* In5AlN6 (space group P3m1), neutral O interstitial, 36-atom cell, from the pure elements: MACE-MPA-0 (machine-learned potential) E_form -1.05 eV
* Mo1 N2 Ti1 (space group No. 156), neutral Mo monovacancy (V_Mo) (site 2 of 2), 32-atom cell, from the pure elements: DFT-r2SCAN E_form 0.92 eV
* Ag3 As1 O4 (space group No. 218), neutral O interstitial (O_i), 32-atom cell, from the pure elements: MACE-MPA-0 (machine-learned potential) E_form 0.87 eV
* wurtzite CdSe (space group No. 186), neutral Se interstitial (Se_i), 36-atom cell, Cd-rich: PET-OMat-S (machine-learned potential) E_form 2.66 eV